Simulation summary

With MACE-MPA-0+D3(BJ) (machine-learned potential), we obtain for an orthorhombic MgGeN₂(100) slab (Pna2₁) (5.5-Å-thick slab) a specific surface energy of 1.99 J/m^2.
With DFT-LDA, we obtain for an Y₂Sc₃N₅(100) slab (C2/m) (4.8-Å-thick slab) (remark: doubtful: it includes the strain energy of another functional's geometry) a specific surface energy of 3.30 J/m^2.
With SevenNet-0 (machine-learned potential), we obtain for a HfSiO₄(010) slab (Cmmm) (13.1-Å-thick slab) a specific surface energy of 1.10 J/m^2.
With DFT (PBE), we obtain for an ilmenite-type LiNbO₃(10-11) slab (4.3-Å-thick slab) a specific surface energy of 0.68 J/m^2.
With DFT (PBE), we obtain for a Fe₂CoNi(110) slab (Pmmm) (4.1-Å-thick slab) a specific surface energy of 2.03 J/m^2.
With PBE+D3, we obtain for a Sn₄P₃(10-11) slab (R-3m) (10.4-Å-thick slab) a specific surface energy of 0.68 J/m^2.
Calculations on the (11-20) surface of Ti2GaAs3 (P-6m2) (3.6 Å film) with r2SCAN meta-GGA (remark: doubtful: it includes the strain energy of another functional's geometry) yield a specific surface energy of 0.75 J/m^2.
Calculations on a CoCuSi₂(010) slab (Pmc2₁) (5.6-Å-thick slab) with r2SCAN meta-GGA (remark: doubtful: it includes the strain energy of another functional's geometry) yield a specific surface energy of 1.80 J/m^2.